First-principles data

Task: estimate the HSE06@PBE result for a sheet of gallium selenide (GaSe) in #12 (3 monolayers).
Answer: electron affinity 3.6 eV
Experimentally, GaSe (phase not stated) has an electron affinity of 3.35 eV.

Task: estimate the PBE+D3(BJ) result for a sheet of antimony trisulfide (Sb2S3) in #164 (thickness 1 layer).
Answer: mean distance to the nearest neighbour 2.706 Å, height between the outermost atoms 6.514 Å and lattice constant a 3.873 Å